crystal & symmetry & functional & remark & result & experiment \\
\hline
ordered InSb$_{0.5}$P$_{0.5}$ & I$\bar{4}$2d, No. 122 & derived from HSE06 and from an estimate of the branch point (r2SCAN+rVV10) & - & shifted branch point energy E$_{BP}$ above the conduction band edge -0.391 eV & - \\
Fd-3m ScNi2(111) on P42/mbc SeO2(100) & - & r2SCAN+rVV10 & this method failed a lab check: work of separation & work per unit area to separate the interface into two free surfaces 7.83 J/m^2 & - \\
rhombohedral Ca$_2$PI(10$\bar{1}$4) with a δ-NbN(100) overlayer & - & r2SCAN+rVV10 & - & shortest nearest-neighbour distance across the interface 2.47 Å; interface dipole 0.361 eV & - \\
Fm-3m Ag(100) on Pnma PtSi(011), fit 4 & - & r2SCAN+rVV10 & - & work per unit area to separate the interface into two free surfaces 2.08 J/m^2; shortest nearest-neighbour distance across the interface 2.45 Å; V$_{CPD}$ -0.708 eV & - \\
FeSi$_2$ (iron disilicide) & Cmce, No. 64 & r²SCAN & - & formation enthalpy -0.28 eV per atom & formation enthalpy = -81.17 kJ/mol \\
Au(111) on ZrO2(−111) (baddeleyite structure) & - & r2SCAN+rVV10 & this method failed a lab check: a work of adhesion's change between two substrates & reversible work per unit area to separate the interface into two free surfaces 0.760 J/m^2; work of adhesion (limited to the metal's work of cohesion) 0.756 J/m^2; contact angle θ 112 deg & - \\
rhombohedral As(0001) with a hexagonal Zr$_3$Al$_3$C$_5$(0001) overlayer & - & r2SCAN+rVV10 & - & work per unit area to separate the interface into two free surfaces 1.65 J/m^2; shortest nearest-neighbour distance across the interface 2.42 Å; V$_{CPD}$ -1.57 eV & - \\
Fm-3m LiF(100) on Fm-3m RbCl(100) & - & r2SCAN+rVV10 with HSE06 band edges & - & barrier height for holes going from LiF to RbCl -2.65 eV; barrier height for electrons going from RbCl to LiF 2.91 eV & - \\
P4/mbm YB4(110) on P4/nmm PrSF(001) & - & r2SCAN+rVV10 & - & shortest nearest-neighbour distance across the interface 2.64 Å; interface dipole -1.68 eV & - \\
fcc Cu(111) with a bcc Na(110) overlayer, fit 2 & - & r2SCAN+rVV10 & - & work per unit area to separate the interface into two free surfaces 1.39 J/m^2; shortest nearest-neighbour distance across the interface 2.71 Å; V$_{CPD}$ -2.03 eV & - \\
Cu(111)/Sn-ended 211 MAX-type Zr$_2$SnC(0001) stack & - & r2SCAN+rVV10 & - & reversible work per unit area to separate the interface into two free surfaces 2.62 J/m^2; work of adhesion (limited to the metal's work of cohesion) 2.62 J/m^2; contact angle θ 65.5 deg; separation between the metal and substrate slabs 2.29 Å & - \\
Ca$_3$Hg(011) & Pnma, No. 62 & r²SCAN & - & surface energy 0.59 J/m^2 & - \\